Computed values

rev-vdW-DF2 run on Cl₄Ta in C2/m finished: shortest Cl-Cl interatomic distance = 3.318 Å, minimum Cl-Ta distance = 2.312 Å, shortest Ta-Ta interatomic distance = 2.975 Å
rev-vdW-DF2 run on Cl₄W in C2/m (remark: has imaginary modes) finished: shortest Cl-Cl interatomic distance = 3.077 Å, minimum Cl-W distance = 2.301 Å, shortest W-W interatomic distance = 2.652 Å